BaBeGe2S6 (P1, triclinic), pair: Be Ge by a learned potential -> ML-potential energy change for the most favourable interchange of two atoms (ML-relaxed cells, not DFT-relaxed) 0.67 eV, ΔE of the lowest-energy other atomic arrangement vs. the reference crystal by machine-learning force field (minimal cells, or any cell if clearly more stable than the reference, MLFF-relaxed and not DFT-relaxed) 0.0 meV/atom